{"compound": "NiSi", "space_group": "Pnma", "system": "N_Ni–O_Ni defect pair, with both N and O off-center,, MnP structure type, 96-site cell, separated by 2.67 Å (3.85 Å between the unrelaxed lattice sites), 1 common host neighbour(s), N with 3 Si and 1 Ni neighbours, O with 3 Si neighbours", "method": "r²SCAN", "minimum O-Si distance [Å]": 1.70, "displacement of O from the ideal lattice site [Å]": 1.29}